Computed values

r2SCAN+rVV10 run on a 3-atom Sn cluster on TiN(111), with a full layer of O in the places of the next N, lowest flat-lying form (remark: an idealized termination) finished: shortest Sn-Sn distance within the cluster = 2.99 Å, shortest distance to a surface O atom = 2.15 Å, net Bader charge on the cluster = 2.24 e, net Hirshfeld spin moment on the cluster = 0.7 μB, adhesion energy against the free cluster frozen in this shape (positive if bound) = 3.66 eV
r2SCAN+rVV10 run on a 3-atom Sn cluster on monolayer MoTe2, lowest heaped or upright form finished: shortest Sn-Sn distance within the cluster = 2.73 Å, shortest distance to a surface Te atom = 3.07 Å, net Bader charge on the cluster = 0.17 e, net Hirshfeld spin moment on the cluster = 0.0 μB, adhesion energy against the free cluster frozen in this shape (positive if bound) = 1.20 eV
r2SCAN+rVV10 run on a 4-atom Sn cluster on bare ZrN(100), lowest flat-lying form finished: shortest Sn-Sn distance within the cluster = 3.22 Å, shortest distance to a surface N atom = 2.24 Å, net Bader charge on the cluster = -0.92 e, net Hirshfeld spin moment on the cluster = 0.0 μB, adhesion energy against the free cluster frozen in this shape (positive if bound) = 10.03 eV
r2SCAN+rVV10 run on cluster of 6 tin atoms on adsorbate-free CoSi2(111) whose surface is a Si-Co-Si trilayer, most stable isomer not lying flat on the surface finished: shortest Sn-Sn distance within the cluster = 2.85 Å, shortest distance to a surface Co atom = 2.51 Å, net Bader charge on the cluster = 1.43 e, net Hirshfeld spin moment on the cluster = 0.0 μB, adhesion energy against the free cluster frozen in this shape (positive if bound) = 11.90 eV